Simulation summary

formula; space group; case; functional; unit-cell parameter a [Å]; c lattice constant [Å]; mean dopant-site bond length (CN = 10) [Å]; ΔV/V (per-atom volumes) [%]
PdGa₅ intermetallic; I4/mcm; Cu-on-Pd substitution, 1 out of 4; GGA-PBEsol; 6.383; 9.953; 2.622; -0.388